Relaxed structures from a DFT study of Ca on Al's site next to O on N's site in AlN (P63mc)

They can include metastable forms and reference structures, such as a clean host or a free molecule. Learned potentials proposed many of the starting structures, and made any amorphous part.

A periodic cell (Al149CaN149O, charge +1, net moment 1 μB), relaxed in HSE06:
300
Lattice="15.5237 0 0 -7.7618 13.4439 0 0 0 14.9044" pbc="T T T"
Al 4.653 9.853 0.022
N 0.008 1.8 1.89
N 3.105 1.793 1.896
N 6.206 1.793 1.896
N 9.305 1.798 1.89
N 12.418 1.795 1.894
N -1.551 4.482 1.894
N 1.554 4.478 1.89
N 4.658 4.478 1.899
N 7.763 4.473 1.891
N 10.867 4.48 1.894
N 6.218 7.147 1.888
N -3.102 7.171 1.894
N 0.002 7.172 1.897
N 3.104 7.15 1.873
N 9.32 7.166 1.894
N -4.647 9.862 1.89
N -1.556 9.863 1.89
N 1.534 9.871 1.873
N 7.788 9.863 1.889
N -6.206 12.549 1.901
N -3.106 12.55 1.896
N -0.007 12.552 1.898
N 3.076 12.569 1.861
N 6.236 12.572 1.862
N 4.676 9.861 2.009
Al 4.655 11.725 2.34
Al 6.275 8.923 2.385
Al 1.555 0.901 2.478
Al 4.656 0.897 2.48
Al 7.756 0.899 2.48
Al 10.856 0.915 2.464
Al 13.981 0.919 2.463
Al 0.003 3.591 2.478
Al 3.102 3.584 2.48
Al 6.209 3.582 2.48
Al 9.316 3.585 2.477
Al 12.421 3.591 2.479
Al -1.55 6.275 2.481
Al 1.548 6.266 2.483
Al 4.649 6.268 2.471
Al 7.78 6.253 2.471
Al 10.877 6.27 2.479
Al 3.038 8.926 2.475
Al -3.098 8.961 2.479
Al -0.011 8.964 2.483
Al 9.345 8.955 2.469
Al -4.651 11.651 2.478
Al -1.557 11.651 2.48
Al 1.541 11.652 2.471
Al 7.768 11.658 2.459
N 4.651 12.067 4.245
N 2.899 8.85 4.313
O 6.49 8.802 4.262
N 1.547 0.889 4.381
N 4.653 0.896 4.379
N 7.758 0.897 4.381
N 10.851 0.94 4.369
N 13.985 0.94 4.367
N -0.002 3.585 4.377
N 3.105 3.585 4.38
N 6.209 3.588 4.38
N 9.317 3.588 4.376
N 12.421 3.591 4.378
N 1.528 6.234 4.379
N 7.793 6.246 4.371
N -1.556 6.27 4.378
N 4.666 6.301 4.376
N 10.878 6.267 4.376
N 9.359 8.947 4.37
N -3.107 8.958 4.377
N -0.053 8.96 4.379
N -4.663 11.647 4.379
N 1.55 11.648 4.38
N 7.731 11.62 4.374
N -1.563 11.652 4.38
Ca 4.69 9.931 4.853
Al 0.018 1.817 4.973
Al 3.106 1.792 4.967
Al 6.202 1.793 4.967
Al 9.291 1.815 4.972
Al 12.417 1.813 4.97
Al -1.551 4.485 4.966
Al 1.547 4.469 4.973
Al 4.654 4.484 4.965
Al 7.769 4.464 4.97
Al 10.871 4.481 4.967
Al 3.058 7.147 4.971
Al 6.257 7.084 4.969
Al -3.099 7.168 4.966
Al -0.006 7.167 4.963
Al 9.339 7.153 4.966
Al 1.496 9.832 4.972
Al 7.869 9.844 4.973
Al -4.633 9.856 4.971
Al -1.572 9.86 4.973
Al -6.202 12.544 4.966
Al -0.018 12.547 4.968
Al -3.109 12.551 4.967
Al 3.001 12.64 5.006
Al 6.292 12.648 5.008
N 6.213 7.19 6.844
N 7.747 9.844 6.844
N -0.003 1.791 6.867
N 3.101 1.792 6.863
N 6.206 1.795 6.863
N 9.311 1.794 6.866
N 12.417 1.79 6.866
N -1.553 4.48 6.864
N 1.55 4.477 6.869
N 4.657 4.49 6.861
N 7.76 4.484 6.865
N 10.865 4.48 6.864
N -3.106 7.17 6.864
N -0.002 7.17 6.864
N 3.1 7.171 6.871
N 9.315 7.168 6.862
N -4.663 9.858 6.866
N -1.561 9.861 6.87
N 1.544 9.859 6.873
N -6.222 12.539 6.86
N -3.111 12.548 6.863
N -0.002 12.548 6.865
N 3.101 12.55 6.876
N 6.204 12.548 6.874
N 4.66 9.87 7.073
Al 1.551 0.895 7.453
Al 4.654 0.897 7.452
Al 7.756 0.897 7.454
Al 10.862 0.907 7.469
Al 13.969 0.907 7.471
Al -0.001 3.587 7.457
Al 3.104 3.587 7.452
Al 6.206 3.587 7.452
Al 9.313 3.589 7.456
Al 12.419 3.589 7.453
Al -1.552 6.274 7.451
Al 1.549 6.273 7.456
Al 4.651 6.283 7.453
Al 7.765 6.275 7.457
Al 10.87 6.272 7.453
Al -3.107 8.96 7.457
Al -0.008 8.961 7.457
Al 3.096 8.963 7.491
Al 6.204 8.963 7.52
Al 9.317 8.955 7.459
Al 1.542 11.644 7.468
Al 7.757 11.642 7.466
Al -4.659 11.65 7.453
Al -1.558 11.652 7.454
Al 4.65 11.66 7.525
N 1.551 0.894 9.348
N 4.655 0.897 9.347
N 7.759 0.898 9.348
N 3.105 3.585 9.347
N 6.208 3.586 9.347
N 9.312 3.587 9.35
N 12.418 3.585 9.348
N -1.555 6.273 9.347
N 10.864 6.274 9.349
N -4.661 11.652 9.348
N -1.556 11.653 9.349
N 10.862 0.901 9.36
N 13.972 0.898 9.36
N -0.002 3.585 9.351
N 1.55 6.271 9.354
N 4.661 6.28 9.352
N 7.759 6.275 9.351
N -3.109 8.962 9.351
N -0.007 8.963 9.354
N 3.084 8.954 9.39
N 6.23 8.951 9.4
N 9.311 8.965 9.352
N 7.756 11.645 9.359
N 1.552 11.653 9.363
N 4.655 11.68 9.406
Al 0.003 1.796 9.939
Al 3.105 1.793 9.935
Al 6.206 1.794 9.935
Al 9.307 1.797 9.939
Al 12.417 1.798 9.942
Al -1.553 4.483 9.936
Al 1.552 4.48 9.935
Al 4.656 4.482 9.934
Al 7.759 4.48 9.936
Al 10.866 4.482 9.936
Al -3.105 7.17 9.936
Al -0.003 7.17 9.936
Al 9.314 7.169 9.938
Al -4.656 9.86 9.937
Al -1.557 9.86 9.936
Al 4.652 9.859 9.925
Al -6.209 12.548 9.938
Al -3.107 12.55 9.935
Al -0.006 12.55 9.937
Al 3.099 7.166 9.951
Al 6.212 7.163 9.963
Al 1.542 9.857 9.954
Al 7.769 9.856 9.967
Al 3.095 12.557 9.965
Al 6.213 12.556 9.966
N 0.003 1.795 11.834
N 3.104 1.793 11.831
N 6.207 1.794 11.832
N 9.31 1.795 11.833
N 12.418 1.797 11.835
N -1.553 4.483 11.832
N 1.553 4.481 11.831
N 4.656 4.48 11.831
N 7.76 4.482 11.832
N 10.866 4.482 11.832
N -3.105 7.17 11.832
N -0.002 7.17 11.832
N 3.105 7.168 11.848
N 9.315 7.17 11.834
N -4.658 9.86 11.834
N -1.555 9.861 11.832
N 1.548 9.86 11.849
N 4.658 9.86 11.844
N -6.208 12.55 11.833
N -3.107 12.549 11.832
N -0.006 12.551 11.832
N 6.21 7.168 11.858
N 7.765 9.859 11.86
N 3.101 12.552 11.86
N 6.213 12.551 11.861
Al 1.555 0.899 12.418
Al 4.656 0.897 12.418
Al 7.757 0.898 12.418
Al 10.863 0.907 12.419
Al 13.973 0.908 12.419
Al 0 3.589 12.417
Al 3.104 3.585 12.417
Al 6.208 3.585 12.417
Al 9.313 3.587 12.417
Al 12.419 3.59 12.419
Al -1.552 6.275 12.418
Al 1.547 6.272 12.418
Al 4.654 6.267 12.423
Al 7.767 6.27 12.423
Al 10.869 6.273 12.418
Al -3.104 8.962 12.416
Al -0.007 8.96 12.419
Al 3.105 8.964 12.423
Al 6.205 8.964 12.431
Al 9.322 8.959 12.424
Al 4.655 11.647 12.429
Al -4.655 11.653 12.418
Al -1.556 11.653 12.418
Al 1.54 11.654 12.42
Al 7.771 11.655 12.425
N 1.554 0.898 14.317
N 4.656 0.897 14.316
N 7.759 0.898 14.316
N 10.865 0.909 14.313
N 13.973 0.91 14.313
N 0 3.589 14.313
N 3.105 3.585 14.315
N 6.209 3.585 14.316
N 9.315 3.588 14.313
N 12.42 3.59 14.316
N -1.552 6.275 14.316
N 1.548 6.273 14.312
N 4.658 6.267 14.318
N 7.769 6.27 14.319
N 10.87 6.273 14.315
N -3.103 8.962 14.313
N -0.005 8.96 14.313
N 3.11 8.967 14.337
N 9.323 8.959 14.32
N -4.656 11.652 14.317
N -1.555 11.653 14.315
N 1.54 11.655 14.311
N 7.773 11.654 14.319
N 6.208 8.964 14.352
N 4.657 11.648 14.351
Al 0.006 1.801 14.896
Al 3.106 1.795 14.901
Al 6.207 1.793 14.901
Al 9.308 1.798 14.897
Al 12.418 1.801 14.897
Al -1.551 4.485 14.9
Al 1.552 4.482 14.899
Al 4.656 4.475 14.903
Al 7.763 4.475 14.898
Al 10.868 4.482 14.899
Al -3.101 7.171 14.899
Al -0.001 7.17 14.902
Al 3.101 7.159 14.89
Al 6.212 7.15 14.887
Al 9.322 7.165 14.899
Al -4.647 9.86 14.897
Al -1.554 9.86 14.899
Al 1.539 9.863 14.89
Al 7.781 9.863 14.886
Al -3.104 12.55 14.901
Al -6.2 12.553 14.902
Al -0.009 12.551 14.902
Al 3.082 12.562 14.871
Al 6.227 12.564 14.871

A periodic cell (Al149CaN149O), relaxed in HSE06:
300
Lattice="15.5237 0 0 -7.7618 13.4439 0 0 0 14.9044" pbc="T T T"
Al 3.104 1.792 -0.001
Al 6.209 1.791 -0.001
Al 12.418 1.793 0
Al 4.656 4.475 0
Al -0.001 7.17 0
Al 4.653 9.861 0.034
Al -3.104 12.548 -0.001
Al -0.003 12.549 0
Al -6.205 12.551 0
N 0.005 1.796 1.891
N 3.105 1.792 1.897
N 6.207 1.792 1.897
N 9.309 1.794 1.891
N 12.418 1.791 1.898
N -1.551 4.48 1.896
N 1.552 4.475 1.891
N 4.658 4.477 1.9
N 7.765 4.47 1.891
N 10.868 4.478 1.895
N 3.102 7.145 1.868
N 6.221 7.143 1.884
N -3.101 7.17 1.895
N 0.001 7.171 1.898
N 9.322 7.165 1.895
N -4.646 9.862 1.891
N -1.557 9.862 1.891
N 1.531 9.871 1.867
N 7.791 9.862 1.885
N -6.206 12.548 1.9
N -3.106 12.549 1.897
N -0.007 12.551 1.897
N 3.083 12.56 1.867
N 6.23 12.562 1.868
N 4.674 9.849 1.987
Al 6.269 8.928 2.38
Al 1.552 0.899 2.482
Al 4.656 0.896 2.482
Al 7.76 0.897 2.483
Al 10.86 0.9 2.486
Al 13.977 0.904 2.484
Al 0.001 3.584 2.483
Al 3.101 3.584 2.482
Al 6.21 3.581 2.482
Al 9.318 3.579 2.481
Al 12.422 3.583 2.484
Al -1.549 6.272 2.484
Al 1.548 6.265 2.484
Al 4.649 6.271 2.468
Al 7.781 6.252 2.471
Al 10.878 6.267 2.481
Al 3.044 8.931 2.471
Al -3.097 8.962 2.481
Al -0.006 8.966 2.486
Al 9.343 8.956 2.471
Al -4.654 11.652 2.482
Al -1.554 11.652 2.483
Al 1.55 11.652 2.479
Al 4.654 11.72 2.471
Al 7.76 11.659 2.468
O 6.523 8.781 4.246
N 2.866 8.829 4.297
N 4.653 11.925 4.297
N 1.553 0.893 4.382
N 4.653 0.898 4.38
N 7.753 0.902 4.383
N 10.837 0.948 4.381
N 13.999 0.947 4.379
N 0 3.585 4.38
N 3.107 3.586 4.382
N 6.207 3.59 4.382
N 9.315 3.589 4.379
N 12.421 3.591 4.38
N 1.522 6.224 4.379
N 7.8 6.238 4.371
N -1.556 6.269 4.38
N 4.667 6.305 4.376
N 10.88 6.266 4.378
N 9.364 8.947 4.371
N -3.108 8.959 4.379
N -0.06 8.962 4.381
N 7.74 11.627 4.376
N -4.662 11.65 4.382
N -1.562 11.656 4.383
N 1.548 11.653 4.382
Ca 4.699 9.835 4.901
Al 0.011 1.809 4.974
Al 3.105 1.792 4.968
Al 6.203 1.793 4.968
Al 9.299 1.807 4.973
Al 12.417 1.798 4.962
Al -1.551 4.48 4.966
Al 1.543 4.464 4.974
Al 4.655 4.487 4.965
Al 7.772 4.46 4.971
Al 10.871 4.476 4.967
Al 3.046 7.144 4.965
Al 6.267 7.08 4.963
Al -3.098 7.168 4.967
Al -0.006 7.169 4.962
Al 9.341 7.154 4.966
Al 1.499 9.842 4.963
Al -4.634 9.86 4.971
Al -1.572 9.864 4.973
Al 7.868 9.854 4.963
Al -6.216 12.547 4.965
Al -0.003 12.549 4.967
Al -3.109 12.553 4.968
Al 3.092 12.602 4.963
Al 6.202 12.611 4.965
N 6.215 7.191 6.841
N 7.747 9.843 6.841
N 0.003 1.795 6.872
N 3.103 1.793 6.865
N 6.204 1.797 6.865
N 9.305 1.799 6.871
N 12.417 1.793 6.865
N -1.552 4.481 6.866
N 1.551 4.477 6.872
N 4.657 4.492 6.862
N 7.759 4.485 6.867
N 10.865 4.482 6.866
N -3.106 7.171 6.866
N -0.002 7.171 6.865
N 3.098 7.17 6.87
N 9.315 7.169 6.863
N -4.663 9.859 6.867
N -1.563 9.862 6.871
N 1.543 9.859 6.872
N -6.219 12.542 6.862
N -3.111 12.55 6.865
N -0.005 12.55 6.867
N 3.1 12.555 6.872
N 6.206 12.553 6.87
N 4.658 9.858 7.129
Al 1.55 0.895 7.452
Al 4.654 0.898 7.452
Al 7.757 0.898 7.452
Al 10.862 0.9 7.454
Al 13.97 0.9 7.456
Al -0.002 3.586 7.457
Al 3.104 3.587 7.452
Al 6.206 3.588 7.452
Al 9.313 3.587 7.456
Al 12.419 3.585 7.45
Al -1.552 6.274 7.45
Al 1.548 6.272 7.456
Al 4.651 6.287 7.45
Al 7.765 6.276 7.456
Al 10.87 6.272 7.453
Al -3.108 8.962 7.456
Al -0.006 8.964 7.454
Al 3.089 8.962 7.502
Al 6.209 8.963 7.531
Al 9.314 8.958 7.456
Al 7.747 11.65 7.45
Al -4.661 11.653 7.452
Al -1.556 11.654 7.452
Al 1.552 11.651 7.452
Al 4.65 11.665 7.502
N 1.552 0.895 9.349
N 4.655 0.897 9.349
N 7.757 0.899 9.35
N 3.106 3.586 9.349
N 6.208 3.587 9.349
N 12.418 3.587 9.348
N -1.555 6.274 9.348
N 10.865 6.275 9.35
N -4.66 11.652 9.348
N -1.557 11.653 9.349
N 10.861 0.904 9.353
N 13.973 0.901 9.354
N -0.002 3.586 9.353
N 9.312 3.589 9.352
N 1.549 6.269 9.354
N 4.661 6.28 9.352
N 7.76 6.273 9.351
N 3.074 8.947 9.398
N 6.239 8.945 9.409
N -3.11 8.962 9.351
N -0.01 8.963 9.353
N 9.313 8.964 9.351
N 7.758 11.644 9.352
N 1.55 11.653 9.357
N 4.655 11.685 9.398
Al 0 1.794 9.936
Al 3.104 1.793 9.935
Al 6.206 1.793 9.935
Al 9.31 1.795 9.935
Al 12.417 1.794 9.935
Al -1.554 4.482 9.935
Al 1.551 4.479 9.936
Al 4.656 4.483 9.934
Al 7.76 4.48 9.936
Al 10.867 4.481 9.936
Al -3.105 7.17 9.936
Al -0.003 7.17 9.935
Al 9.314 7.17 9.938
Al -4.657 9.86 9.936
Al -1.557 9.861 9.935
Al 4.651 9.862 9.901
Al -6.212 12.547 9.934
Al -3.107 12.549 9.935
Al -0.004 12.549 9.934
Al 3.098 7.164 9.954
Al 6.213 7.161 9.967
Al 1.539 9.86 9.953
Al 7.771 9.86 9.967
Al 3.096 12.558 9.953
Al 6.211 12.556 9.954
N 0.002 1.793 11.833
N 3.104 1.792 11.832
N 6.207 1.793 11.832
N 9.31 1.794 11.832
N 12.418 1.795 11.831
N -1.553 4.482 11.833
N 1.552 4.479 11.833
N 4.656 4.479 11.831
N 7.761 4.481 11.833
N 10.867 4.481 11.833
N -3.105 7.17 11.833
N -0.003 7.169 11.831
N 3.105 7.164 11.85
N 9.315 7.169 11.834
N -4.657 9.859 11.833
N -1.556 9.861 11.832
N 1.546 9.861 11.848
N 4.658 9.858 11.828
N -6.208 12.549 11.831
N -3.107 12.549 11.832
N -0.006 12.551 11.83
N 3.099 12.552 11.848
N 6.214 12.55 11.85
N 6.211 7.164 11.859
N 7.767 9.86 11.859
Al 1.552 0.897 12.418
Al 4.656 0.897 12.419
Al 7.759 0.897 12.418
Al 10.865 0.902 12.419
Al 13.971 0.902 12.419
Al -0.001 3.585 12.418
Al 3.104 3.584 12.418
Al 6.208 3.584 12.418
Al 9.315 3.584 12.417
Al 12.419 3.585 12.419
Al -1.552 6.273 12.419
Al 1.547 6.271 12.419
Al 4.655 6.266 12.425
Al 7.767 6.269 12.424
Al 10.869 6.272 12.419
Al -3.104 8.962 12.417
Al -0.006 8.961 12.419
Al 3.108 8.967 12.418
Al 6.202 8.967 12.426
Al 9.321 8.96 12.424
Al 4.655 11.646 12.418
Al -4.657 11.653 12.418
Al -1.554 11.653 12.418
Al 1.544 11.656 12.419
Al 7.767 11.657 12.425
N 1.553 0.896 14.316
N 4.656 0.897 14.317
N 7.76 0.897 14.315
N 10.867 0.903 14.311
N 13.971 0.903 14.312
N -0.001 3.585 14.314
N 3.105 3.584 14.316
N 6.209 3.583 14.316
N 9.316 3.584 14.314
N 12.42 3.585 14.317
N -1.552 6.272 14.317
N 1.546 6.27 14.312
N 4.658 6.265 14.317
N 7.771 6.268 14.319
N 10.871 6.271 14.316
N -3.103 8.961 14.314
N -0.006 8.959 14.312
N 3.11 8.966 14.329
N 6.208 8.963 14.344
N 9.324 8.958 14.319
N 4.657 11.644 14.329
N -4.656 11.652 14.316
N -1.555 11.652 14.315
N 1.543 11.656 14.308
N 7.77 11.654 14.317
Al 0 1.794 14.901
Al 9.313 1.791 14.901
Al -1.551 4.48 14.903
Al 1.55 4.48 14.901
Al 7.765 4.472 14.899
Al 10.869 4.478 14.902
Al -3.101 7.169 14.902
Al 3.101 7.162 14.889
Al 6.212 7.153 14.885
Al 9.322 7.165 14.901
Al -4.648 9.86 14.899
Al -1.552 9.86 14.901
Al 1.542 9.865 14.888
Al 7.778 9.865 14.885
Al 3.094 12.553 14.888
Al 6.214 12.555 14.889

A periodic cell (Al149CaN149O, charge +1, net moment 1 μB), relaxed in DD-r2SCAN (23.6% exact exchange):
300
Lattice="15.468 0 0 -7.734 13.3956 0 0 0 14.8518" pbc="T T T"
Al 4.639 4.458 -0.001
Al 0 7.143 -0.001
Al 4.637 9.816 0.022
Al -6.177 12.507 -0.001
N 0.008 1.792 1.884
N 3.094 1.785 1.891
N 6.184 1.785 1.89
N 9.272 1.79 1.885
N 12.374 1.787 1.888
N -1.545 4.465 1.888
N 1.549 4.461 1.885
N 4.641 4.461 1.893
N 7.735 4.455 1.885
N 10.829 4.463 1.888
N -3.09 7.144 1.888
N 0.003 7.145 1.891
N 3.094 7.124 1.867
N 6.197 7.12 1.882
N 9.287 7.139 1.888
N -4.629 9.825 1.884
N -1.55 9.826 1.884
N 1.529 9.834 1.867
N 7.761 9.826 1.883
N -6.184 12.503 1.895
N -3.095 12.504 1.89
N -0.007 12.505 1.892
N 3.066 12.523 1.855
N 6.213 12.525 1.856
N 4.661 9.824 2.004
Al 4.638 11.681 2.327
Al 6.255 8.889 2.379
Al 1.55 0.897 2.47
Al 4.64 0.892 2.472
Al 7.729 0.894 2.472
Al 10.817 0.91 2.457
Al 13.931 0.915 2.456
Al 0.003 3.577 2.47
Al 3.092 3.57 2.472
Al 6.187 3.568 2.473
Al 9.283 3.571 2.469
Al 12.377 3.577 2.472
Al 1.543 6.242 2.476
Al 4.633 6.245 2.463
Al 7.753 6.229 2.464
Al 10.838 6.246 2.471
Al -1.544 6.251 2.474
Al -3.086 8.928 2.471
Al -0.01 8.931 2.475
Al 3.028 8.893 2.468
Al 9.313 8.921 2.461
Al -4.634 11.608 2.47
Al -1.551 11.608 2.472
Al 1.536 11.609 2.463
Al 7.74 11.614 2.451
O 6.471 8.766 4.246
N 4.634 12.021 4.23
N 2.89 8.818 4.298
N 1.541 0.884 4.366
N 4.637 0.891 4.364
N 7.73 0.893 4.367
N 10.812 0.934 4.355
N 13.936 0.934 4.353
N -0.001 3.572 4.362
N 3.095 3.571 4.366
N 6.187 3.574 4.366
N 9.284 3.574 4.361
N 12.377 3.576 4.363
N -1.549 6.246 4.364
N 1.524 6.211 4.364
N 7.766 6.222 4.357
N 10.84 6.243 4.362
N 4.65 6.278 4.361
N -3.095 8.925 4.362
N -0.051 8.927 4.364
N 9.326 8.913 4.355
N -4.646 11.603 4.364
N -1.557 11.609 4.365
N 1.545 11.605 4.366
N 7.703 11.576 4.36
Ca 4.681 9.896 4.834
Al 3.095 1.784 4.95
Al -1.545 4.468 4.95
Al 4.638 4.467 4.948
Al 10.832 4.464 4.95
Al -3.087 7.141 4.95
Al -0.005 7.14 4.946
Al 9.306 7.126 4.95
Al -6.179 12.498 4.949
Al 0.017 1.81 4.955
Al 6.18 1.786 4.95
Al 9.26 1.807 4.954
Al 12.373 1.805 4.953
Al 7.742 4.446 4.953
Al 1.541 4.452 4.956
Al 3.048 7.122 4.954
Al 6.235 7.058 4.952
Al -4.616 9.819 4.954
Al -1.565 9.823 4.956
Al 1.493 9.796 4.955
Al 7.841 9.805 4.955
Al -3.098 12.504 4.95
Al -0.018 12.501 4.951
Al 2.987 12.595 4.991
Al 6.272 12.603 4.992
N -0.003 1.783 6.843
N 3.09 1.784 6.839
N 6.184 1.787 6.84
N 9.278 1.787 6.842
N 12.373 1.783 6.842
N -1.547 4.462 6.841
N 1.545 4.46 6.845
N 4.641 4.473 6.838
N 7.732 4.467 6.841
N 10.827 4.463 6.84
N -3.095 7.143 6.841
N -0.001 7.143 6.841
N 3.089 7.144 6.847
N 9.282 7.141 6.839
N 6.192 7.164 6.82
N -4.646 9.821 6.842
N -1.555 9.824 6.846
N 1.539 9.823 6.85
N 7.72 9.807 6.82
N -6.2 12.493 6.837
N -3.1 12.502 6.84
N -0.002 12.501 6.842
N 6.182 12.502 6.85
N 3.09 12.503 6.852
N 4.644 9.834 7.05
Al 1.546 0.89 7.427
Al 4.638 0.892 7.426
Al 7.729 0.893 7.428
Al 10.824 0.902 7.444
Al 13.919 0.903 7.445
Al -0.001 3.573 7.431
Al 3.093 3.572 7.426
Al 6.184 3.573 7.426
Al 9.28 3.574 7.431
Al 12.375 3.575 7.428
Al 1.543 6.249 7.431
Al 10.832 6.248 7.428
Al -1.546 6.25 7.425
Al 4.635 6.259 7.427
Al 7.738 6.251 7.431
Al -3.096 8.927 7.431
Al -0.007 8.928 7.432
Al 9.284 8.921 7.434
Al -4.642 11.607 7.428
Al -1.552 11.609 7.428
Al 1.537 11.601 7.443
Al 7.729 11.599 7.44
Al 3.086 8.93 7.465
Al 6.182 8.93 7.494
Al 4.634 11.617 7.499
N 1.545 0.89 9.315
N 4.638 0.892 9.315
N 7.731 0.894 9.316
N 10.824 0.896 9.327
N 13.922 0.893 9.328
N -0.001 3.57 9.318
N 3.094 3.571 9.315
N 6.186 3.572 9.315
N 9.279 3.573 9.317
N 12.374 3.571 9.316
N -1.548 6.25 9.315
N 1.545 6.248 9.321
N 4.645 6.256 9.32
N 7.732 6.251 9.318
N 10.826 6.251 9.316
N -3.097 8.929 9.319
N -0.006 8.93 9.322
N 9.278 8.931 9.32
N -4.644 11.609 9.316
N -1.55 11.61 9.317
N 1.547 11.61 9.331
N 7.729 11.602 9.326
N 3.073 8.92 9.357
N 6.208 8.918 9.368
N 4.638 11.637 9.373
Al 0.004 1.789 9.905
Al 3.094 1.786 9.9
Al 6.184 1.786 9.901
Al 9.274 1.789 9.904
Al 12.373 1.79 9.908
Al -1.547 4.466 9.902
Al 1.547 4.463 9.901
Al 4.64 4.465 9.9
Al 7.732 4.463 9.902
Al 10.827 4.465 9.902
Al -3.093 7.143 9.901
Al -0.002 7.143 9.902
Al 3.089 7.139 9.916
Al 6.19 7.136 9.929
Al 9.281 7.142 9.904
Al -4.639 9.823 9.903
Al -1.551 9.824 9.902
Al 1.537 9.82 9.919
Al 4.636 9.822 9.892
Al 7.741 9.819 9.933
Al -6.186 12.502 9.904
Al -3.096 12.503 9.901
Al -0.006 12.504 9.903
Al 3.085 12.511 9.931
Al 6.19 12.509 9.932
N 0.003 1.787 11.793
N 3.093 1.785 11.79
N 6.185 1.786 11.791
N 9.277 1.788 11.792
N 12.374 1.789 11.794
N -1.547 4.465 11.791
N 1.548 4.463 11.791
N 4.64 4.463 11.79
N 7.733 4.464 11.791
N 10.827 4.465 11.791
N -3.093 7.143 11.791
N -0.002 7.143 11.791
N 3.094 7.141 11.807
N 6.189 7.14 11.816
N 9.282 7.143 11.793
N -4.64 9.823 11.793
N -1.549 9.824 11.791
N 1.543 9.823 11.808
N 4.642 9.823 11.804
N 7.738 9.822 11.819
N -6.185 12.503 11.792
N -3.096 12.503 11.791
N -0.006 12.505 11.791
N 3.09 12.506 11.819
N 6.191 12.504 11.821
Al 1.549 0.894 12.375
Al 4.639 0.893 12.375
Al 7.73 0.894 12.375
Al 10.825 0.903 12.376
Al 13.923 0.903 12.376
Al 0.001 3.575 12.374
Al 3.093 3.571 12.374
Al 6.186 3.57 12.374
Al 9.28 3.573 12.374
Al 12.375 3.576 12.376
Al 1.542 6.248 12.375
Al 4.638 6.243 12.381
Al 7.739 6.246 12.379
Al 10.831 6.25 12.375
Al -1.546 6.251 12.375
Al -3.092 8.929 12.373
Al -0.006 8.927 12.376
Al 3.095 8.931 12.381
Al 6.183 8.93 12.388
Al 9.289 8.926 12.381
Al -4.638 11.61 12.375
Al -1.55 11.609 12.375
Al 1.535 11.611 12.377
Al 4.639 11.604 12.387
Al 7.744 11.612 12.382
N 1.549 0.893 14.267
N 4.64 0.893 14.267
N 7.731 0.894 14.267
N 10.826 0.905 14.263
N 13.923 0.905 14.263
N 0.001 3.575 14.264
N 3.094 3.571 14.266
N 6.187 3.571 14.266
N 9.282 3.573 14.264
N 12.376 3.575 14.266
N 1.543 6.249 14.262
N 4.642 6.243 14.268
N 7.742 6.246 14.269
N 10.832 6.249 14.265
N -1.546 6.251 14.266
N -3.091 8.928 14.263
N -0.005 8.927 14.263
N 3.1 8.933 14.287
N 6.187 8.93 14.302
N 9.29 8.925 14.27
N -4.639 11.609 14.267
N -1.55 11.609 14.266
N 1.535 11.612 14.261
N 4.64 11.604 14.303
N 7.745 11.611 14.269
Al 0.006 1.794 14.845
Al 3.095 1.787 14.85
Al 6.185 1.785 14.85
Al 9.275 1.791 14.845
Al 12.374 1.793 14.845
Al -1.545 4.467 14.848
Al 1.547 4.465 14.847
Al 7.735 4.458 14.846
Al 10.829 4.465 14.847
Al -3.09 7.143 14.848
Al 3.09 7.132 14.839
Al 6.19 7.123 14.835
Al 9.289 7.138 14.847
Al -4.63 9.823 14.846
Al -1.547 9.823 14.847
Al 1.534 9.826 14.838
Al 7.753 9.827 14.835
Al -3.092 12.503 14.849
Al 3.071 12.516 14.819
Al 6.206 12.518 14.82
Al -0.008 12.505 14.85
